Sb2SrZn (P4/nmm, No. 129) by r²SCAN+rVV10 -> formation enthalpy -0.69 eV/atom